orthorhombic CrIS in Pmmn
functional: r2SCAN+rVV10
magnetic moment: 1.00 μB/atom

UNi5Si3 in P4/mmm
functional: PBEsol
remark: doubtful
magnetic moment: 0.28 μB/atom